Computed values

Task: estimate the PBEsol result for Hf0.25Zr0.75O2 in the tetragonal P42/nmc structure with Al replacing 12.5% of the cations, charge-balanced by vacancies on 3.12% of the O sites (zero stress, one Zr21Hf7Al4O62 special quasirandom structure (SQS)) (remark: not checked against measurements; the tetragonal cell is distorted, and is tetragonal only on average).
Answer: shortest edge of the pseudocubic cell 5.032 Å, middle edge of the pseudocubic cell 5.062 Å and longest edge of the pseudocubic cell 5.132 Å

Q: What does transition-state theory on r2SCAN-D4//PBE0-D3(BJ) give for the gas-phase reaction Rh(Me-amd)(CO)2 + NH3 → Rh(NH2)(CO)2 + HMe-amd (Me-amd: N,N'-dimethylacetamidinato) (remark: not checked against measurements; the saddle lies below the separated products; the reactants first form a complex; the barrier from the reactants' complex may be much higher)?
A: The log10 of the rate per molecule in s⁻¹ under 100 Pa of the co-reactant (300 °C) is -2.4 and the log10 of the rate per molecule in s⁻¹ under 100 Pa of the co-reactant (400 °C) is -0.7.

Task: estimate the r²SCAN result for a Cu vacancy adjacent to a Cl dopant on an O site (V_Cu–Cl_O) in cuprite cuprous oxide (most stable geometry for each charge state) (remark: not checked against measurements).
Answer: transition level above valence band (0/-1) 0.78 eV, pressure coefficient of the transition level's height above the valence band (0/-1) -43 meV/GPa and pressure coefficient of the transition level's depth below the conduction band (0/-1) 61 meV/GPa

Q: What does PBEsol give for platinum (Pt) (Fm-3m) ([100] tensile deformation with full transverse and shear relaxation) (remark: the same calculation in r2SCAN missed its lab check; sensitive to the electronic smearing; in r2SCAN an instability sets in before the peak)?
A: The ideal tensile strength (first peak of the true stress) is 32.4 GPa.

Q: What does RPBE on rescaled r2SCAN geometries give for a freestanding nanowire (growth direction [010], diameter 1.05 nm) of dinickel silicide (Ni2Si) (Pnma) (30 atoms per unit cell, composition Ni20Si10) (remark: functionals differ widely on its moments; its moments gain little, and may vanish with more k-points)?
A: The largest atomic magnetic moment is 0.00 μB.

Q: What does rev-vdW-DF2 give for AlHF on aluminum-terminated D0₂₃-structured ZrAl3(110)?
A: The net Bader charge on the adsorbate is -0.60 e, the work function change on adsorption (one adsorbate per 1.47 nm²) is 0.23 eV and the highest harmonic wavenumber of the adsorbate is 1837 cm-1.

Task: estimate the r2SCAN+rVV10 result for the etch step (*N)SiCl3 + Cl2(g) → *NCl + SiCl4(g) (Cl2 breaking the last Si-N back bond; once the site has reacted with 2 HCl) on β-Si3N4(0001) at surface densities of 6.0 Cl nm⁻² and 6.0 NH nm⁻² (in-plane cell area of 1.50 nm²) (remark: includes the strain of a crowded layer; charges from the smooth valence density).
Answer: Bader charge of the reacting Si atom at the transition state 2.79 e and Bader charge of the reacting N atom at the transition state -1.79 e

Task: estimate the PBEsol on r2SCAN geometries result for substitutional yttrium on an ruthenium site in a-Ru70Ta30 (averaged over sites) (remark: not checked against measurements; a learned potential made the glass; some hops differ from the host atom's; only 1 site gave a value; sites were chosen for an easy hop of the host's atom).
Answer: binding energy to a neighbouring Ru vacancy (positive if they attract) 2.08 eV